Computed values

rhombohedral Cd5Mg2S6Se (R3m, No. 160) by GGA-PBEsol -> mean atomic volume 24.6 Å³/atom